DFT results

formula	symmetry	case	method	result	experimental value
Mg2PbCl6	P-31m	+2.25% shear, axes [1-100] and [11-20]	r2SCAN meta-GGA	threshold energy for strong absorption (10 per micrometer) 4.812 eV; reflectance at 589 nm 10.02 %; n at 589 nm 1.926; 589 nm extinction coefficient 0.000; n at 193 nm 1.713; 193 nm extinction coefficient 1.310	-
CoAsS	Pmn21	-	r2SCAN meta-GGA	threshold energy for strong absorption (10 per micrometer) 1.430 eV; reflectance at 589 nm 47.44 %; n at 589 nm 4.868; 589 nm extinction coefficient 1.617; n at 193 nm 1.320; 193 nm extinction coefficient 2.091	-
AgSnTlS3	Cmcm	+1.6% biaxial strain in the (001) plane	HSE06 hybrid DFT	threshold energy for strong absorption (10 per micrometer) 2.075 eV; reflectance at 589 nm 33.94 %; n at 589 nm 3.716; n at 193 nm 1.495; 193 nm extinction coefficient 1.884	-
MgZn5S6	C222	-2% uniaxial strain along [001]	evGW0@PBEsol	threshold energy for strong absorption (10 per micrometer) 5.013 eV; reflectance at 589 nm 15.12 %; n at 589 nm 2.273; 589 nm extinction coefficient 0.000; n at 193 nm 2.985; 193 nm extinction coefficient 0.838	-
cotunnite HfO2	Pnma	-	SCAN	threshold energy for strong absorption (10 per micrometer) 5.626 eV; reflectance at 589 nm 16.17 %; n at 589 nm 2.345; 589 nm extinction coefficient 0.000; n at 193 nm 3.303; 193 nm extinction coefficient 0.621	HfO2 (phase not stated): refractive index 1.95 (infrared)
ordered Hf0.5Zr0.5Mo2O8	C2	biaxially strained by +1% in the (001) plane	r2SCANh	threshold energy for strong absorption (10 per micrometer) 4.470 eV; reflectance at 589 nm 15.08 %; n at 589 nm 2.270; 589 nm extinction coefficient 0.000; n at 193 nm 2.098; 193 nm extinction coefficient 1.367	-
CuAu-ordered InCuS2	-	-	r2SCANh	threshold energy for strong absorption (10 per micrometer) 2.371 eV; reflectance at 589 nm 23.16 %; n at 589 nm 2.808; 589 nm extinction coefficient 0.340; n at 193 nm 2.533; 193 nm extinction coefficient 1.471	InCuS2 (chalcopyrite, I-42d): refractive index 2.6
Mg2LuYP2O2	P2/m	-	r2SCAN meta-GGA	threshold energy for strong absorption (10 per micrometer) 3.728 eV; reflectance at 589 nm 21.71 %; n at 589 nm 2.745; 589 nm extinction coefficient 0.000; n at 193 nm 1.565; 193 nm extinction coefficient 2.370	-
MoO3-II	P21/m	+4.5% shear strain between [100] and [010]	HSE06 hybrid DFT	threshold energy for strong absorption (10 per micrometer) 4.284 eV; reflectance at 589 nm 17.39 %; n at 589 nm 2.431; 589 nm extinction coefficient 0.000; n at 193 nm 1.893; 193 nm extinction coefficient 1.751	unstrained MoO3 (Pnma): refractive index 2.3
Ag3K3SbAs	R3m	-	SOGGA11	threshold energy for strong absorption (10 per micrometer) 1.720 eV; reflectance at 589 nm 35.77 %; n at 589 nm 3.747; 589 nm extinction coefficient 0.894; n at 193 nm 0.974; 193 nm extinction coefficient 1.197	-
ZrAg3F7	R3m	-	r2SCANh	threshold energy for strong absorption (10 per micrometer) 4.034 eV; reflectance at 589 nm 7.101 %; n at 589 nm 1.726; 589 nm extinction coefficient 0.000; n at 193 nm 1.889; 193 nm extinction coefficient 0.288	-
Bi2LaO4Cl	P4/mmm	biaxially strained by +1% in the (001) plane	HISS	threshold energy for strong absorption (10 per micrometer) 4.291 eV; reflectance at 589 nm 14.47 %; n at 589 nm 2.228; 589 nm extinction coefficient 0.000; n at 193 nm 2.810; 193 nm extinction coefficient 1.033	-
SnK2Cl4I2	I4/mmm	using the Rb2SnCl4I2 cell parameters	evGW0@r2SCAN	threshold energy for strong absorption (10 per micrometer) 5.122 eV; reflectance at 589 nm 7.056 %; n at 589 nm 1.723; 589 nm extinction coefficient 0.000; n at 193 nm 1.797; 193 nm extinction coefficient 0.107	-
CsRbO8BrCl	R3m	-	r2SCAN meta-GGA	threshold energy for strong absorption (10 per micrometer) 5.706 eV; reflectance at 589 nm 5.963 %; n at 589 nm 1.646; 589 nm extinction coefficient 0.000; n at 193 nm 1.602; 193 nm extinction coefficient 0.631	-
HgMg5S4Se2	P3m1	-	DFT (PBEsol)	threshold energy for strong absorption (10 per micrometer) 3.225 eV; reflectance at 589 nm 17.86 %; n at 589 nm 2.452; 589 nm extinction coefficient 0.151; n at 193 nm 2.217; 193 nm extinction coefficient 1.700	-
CN6O	Pnma	at 2 GPa	r2SCAN+D3(BJ)	threshold energy for strong absorption (10 per micrometer) 3.921 eV; reflectance at 589 nm 12.46 %; n at 589 nm 2.091; 589 nm extinction coefficient 0.000; n at 193 nm 2.008; 193 nm extinction coefficient 0.509	-